DFT results

Within DD-PBE0, H at an interstitial site in amorphous In-Sn oxide (In:Sn = 9:1 at. ratio) (153-atom supercell, sample 6) (remark: a learned potential made the glass; the activation energy is too high, to judge by measurements on In-Ga-Zn oxides) is found to have an E_m (long-range, from the deepest site), q = +1 of 1.47 eV.
Within HISS, interstitial H in amorphous In-Sn-Zn oxide (In:Sn:Zn = 4:1:1) (150-atom sample no. 4) (remark: a learned potential made the glass; the activation energy is too high, to judge by measurements on In-Ga-Zn oxides) is found to have an E_m (long-range, from the deepest site), q = +1 of 1.19 eV.
Within HSE06 (relaxed in HSE06), H at an interstitial site in amorphous In-Zn oxide (In:Zn = 5:1 at. ratio) (174-atom supercell, sample 3) (remark: a learned potential made the glass; the activation energy is too high, to judge by measurements; corrected for the glass's own relaxation) is found to have an E_m (long-range, from the deepest site), q = +1 of 1.10 eV.
H_i in a-In-Hf-Zn-O (In:Hf:Zn = 3:1:2) (145-atom supercell, sample 3) was studied in DD-PBE0 (remark: a learned potential made the glass; the activation energy is too high, to judge by measurements on In-Ga-Zn oxides), where its E_m (long-range, from the deepest site), q = +1 equals 1.27 eV.
Within r2SCAN, interstitial hydrogen in amorphous Ga2O3 (180-atom supercell, sample 3) (remark: a learned potential made the glass; the activation energy is too high, to judge by measurements) is found to have an E_m (long-range, from the deepest site), q = +1 of 1.05 eV.
H at an interstitial site in amorphous In-Ge oxide (In:Ge = 5:1 at. ratio) (155-atom supercell, sample 5) was studied in r2SCAN (remark: a learned potential made the glass; the activation energy is too high, to judge by measurements on In-Ga-Zn oxides), where its E_m (long-range, from the deepest site), q = +1 equals 1.15 eV.
vacant O site in amorphous In–Ga–Zn oxide (In:Ga:Zn = 3:2:1) (174-atom supercell, sample 6) was studied in DD-PBE0 (remark: a learned potential made the glass; not checked against measurements; corrected for the glass's own relaxation), where its E_m (long-range, from the deepest site), q = +2 equals 1.81 eV.
H at an interstitial site in amorphous In-Si oxide (In:Si = 14:1 at. ratio) (152-atom supercell, sample 6) was studied in HSE06 (remark: a learned potential made the glass; the activation energy is too high, to judge by measurements on In-Ga-Zn oxides), where its E_m (long-range, from the deepest site), q = +1 equals 1.44 eV.